Computed values

The band of the antisymmetric C-H stretch of CH3 bonded to N (the highest in wavenumber of 3 such; 3 modes per cell) at the reacting site after the step Hf-O-H* + SiH(NMe2)3 → Hf-O-SiH(NMe2)2* + HNMe2 (earlier: HfCl4 binds at O-H and loses Cl as HCl, then H2O replaces the grafted group's Cl with OH, releasing HCl (three times)) on (101) surface of α-cristobalite SiO2 with 4.9 Q³ silanols/nm² (1.6 nm² cell) was studied in r²SCAN+rVV10 (remark: such values missed their lab check in r2SCAN+rVV10; the product may have lower forms), where its position of the band's lowest-lying mode in the harmonic approximation equals 3106 cm⁻¹ and its max. harmonic freq. in the band equals 3134 cm⁻¹.